First-principles data

SiO2(101) (α-cristobalite, 4.9 single silanols/nm²), reaction O-AlH2(NMe3)* + H2O → O-AlH(OH)(NMe3)* + H2 (co-reactant's ligand exchange; following O-H* + AlH3(NMe3) → O-AlH2(NMe3)* + H2; the grafted Al is bonded to one O of the surface), in-plane supercell area of 1.63 nm²
functional: HSE06-D3(BJ)//r²SCAN+rVV10
theoretical pre-reaction bandgap of the thin slab with surface states included: 6.48 eV
highest occupied level of the slab relative to the vacuum level before the reaction: -7.30 eV
lowest unoccupied energy level of the starting slab with respect to vacuum: -0.82 eV
theoretical thin-slab band gap including surface states at the transition state: 5.60 eV
theoretical band gap of the thin slab after the reaction step (surface states included, any gas-phase product removed): 7.05 eV
slab HOMO energy vs. vacuum after reaction (any gas-phase product removed): -7.87 eV